compound, symmetry, theory, remark, formation energy [eV per atom]
Sn3Ge2Si7, Cm, optPBE-vdW, doubtful: it includes the strain energy of another functional's geometry, 0.13
Ta8CuRuRh2 intermetallic, I4/mmm, hybrid DFT (HSE06), -, -0.24